Calculated properties

crystal & space group & case & functional & result \\
\hline
SnHfSi$_2$O$_8$ & I$\bar{4}$m2 & aluminum substitutional on silicon ($\mathrm{Al_{Si}}$) (site 2 of 2), 1 in 6 & PBEsol & lattice constant a 6.537 Å; lattice constant c 6.084 Å; mean distance from the doped site to its 4 nearest neighbours 1.745 Å; change in volume per atom 1.019 % \\
CsAlH4 & Pnma & Co substituting for Al, 1 in 4 & PET-OMat-S+D3(BJ) (machine-learned potential) & substitution energy 0.5 eV \\